Calculated properties

Q: What does TASK give for a Si dangling bond (backed by three Si) near the interface of SiO2 on Si(001) under 1.5% biaxial tension (0.9 Å from interface 2 on the Si side) (remark: one site in one model; one charge is only metastable; the same calculation in HSE06 failed its lab check)?
A: The transition level above valence band of Si (+1/0) is -0.50 eV.

Q: What does r2SCAN meta-GGA give for a Si dangling bond back-bonded to two Si atoms and one O atom near the interface of a Si(001)/SiO2/La-doped HfO2 stack (interface 1 (SiO2 on the upper Si(001) face), 0.5 Å into the Si) (remark: one site in one model; one charge is only metastable; the same calculation in HSE06 failed its lab check)?
A: The transition level above valence band of Si (+1/0) is -0.06 eV and the transition level above valence band of Si (0/-1) is 0.86 eV.